First-principles data

Within r2SCAN, BaGa₇ (space group No. 12) is found to have a minimum Ga–Ga interatomic distance of 2.43 angstrom and a Ba–Ga nearest-neighbor distance of 3.49 angstrom.
Within r2SCAN, AcAl₂ (space group No. 191) is found to have a g(E_F) of 0.53 per eV per atom.
Ca₂MgIn₈ (space group No. 123) was studied in r2SCAN, where its bulk modulus K equals 41 GPa.
Within r2SCAN+U, NiVO₄ (space group No. 74) is found to have a B/G of 1.81, a P-wave velocity V_P of 7.35 km/s, a speed of sound (transverse waves) of 4.14 km/s, a Debye-averaged speed of sound of 4.61 km/s, a Θ_D of 639 K and a minimal lattice thermal conductivity (k_min) of 1.9 W/m-K.